First-principles data

Within HSE06, P substituting for As (site 2 of 3) in Ga2Al2As3Bi (Pm) (1 in 12) (remark: doubtful: the step to a band edge, which was taken from another method's bands, may not hold here) is found to have a theoretical occupied-unoccupied gap of 0.000 eV.

ordered In0.5Ga0.5N (R3m) was studied in LDA, where its theoretical occupied-unoccupied gap equals 0.115 eV.

Within PBEsol, N substituting for O (site 2 of 6) in Mg3CdZn2O6 (P3m1) (16.7% N) is found to have a theoretical occupied-unoccupied gap of 0.000 eV.

A neutral Sn-on-Se antisite in stannite-type Cu2HgSnSe4 (supercell of 32 atoms) was studied in PBE, where its theoretical occupied-unoccupied gap equals 0.000 eV.

A neutral vacancy on the In sublattice in ordered InAs0.5P0.5 (P-4m2) (supercell of 32 atoms) was studied in PBEsol (remark: doubtful: the moment doesn't fit the electron count, so bands are partly filled on this k-mesh), where its theoretical occupied-unoccupied gap equals 0.000 eV.

Within PBE, a Ge substitutional on Bi in Bi1 Li6 Sb1 (R-3m) (-0.5% biaxial strain in the (0001) plane (cubic {111}), 1 in 4 substituted) is found to have a theoretical occupied-unoccupied gap of 0.000 eV.

Within HSE06, a neutral Te-on-Cr antisite in a sheet of Cr1 Ge1 Te3 (supercell of 30 atoms) (remark: doubtful: the step to a band edge, which was taken from another method's bands, may not hold here) is found to have a theoretical occupied-unoccupied gap of 0.000 eV.

Sb on a lattice site (site 2 of 2) in Si-XII (site fraction 1/32) was studied in revPBE, where its theoretical occupied-unoccupied gap equals 0.000 eV.

ordered Sn0.125Ge0.875 (I-42m) was studied in HSEsol, where its theoretical occupied-unoccupied gap equals 0.067 eV.

Within HSE06@PBE, N substituting for O in rutile GeO2 (P42/mnm) (under -2% of biaxial strain in the (001) plane, 1 in 16) is found to have a theoretical occupied-unoccupied gap of 2.742 eV, a net magnetic moment of the simulation cell (spin only) of 1 μB and a largest atomic spin magnetic moment of 0.299 μB.

Within PBEsol, an In substitutional on Cd (site 2 of 3) in ordered Cd0.5Zn0.5Te (P3m1) (doped with 16.7% indium) is found to have a theoretical occupied-unoccupied gap of 0.000 eV.

Within r2SCAN, a neutral Sb-on-In antisite (next to 1 P and 3 Sb) in ordered InP0.5As0.25Sb0.25 (R3m) (supercell of 32 atoms) is found to have a theoretical occupied-unoccupied gap of 0.000 eV.

Within PBE0@PBE, a N substitutional on O (site 5 of 5) in matteuccite (NaH3SO5) (doped with 10% nitrogen) is found to have a theoretical occupied-unoccupied gap of 5.271 eV, a net magnetic moment of the simulation cell (spin only) of 1 μB and a largest atomic spin magnetic moment of 0.331 μB.

Within WC, a Pb substitutional on Ga (site 2 of 4) in Al1 Ga2 Sb3 (Pm) (site fraction 1/8) is found to have a theoretical occupied-unoccupied gap of 0.000 eV.

A neutral vacancy on the Si sublattice (site 3 of 4) in ordered Si0.5Ge0.5 (Pm) (supercell of 32 atoms) was studied in optB88-vdW, where its theoretical occupied-unoccupied gap equals 0.000 eV.

A neutral vacancy on the Mo sublattice in hexagonal MoTe2 (supercell of 24 atoms) was studied in r2SCAN, where its theoretical occupied-unoccupied gap equals 0.000 eV.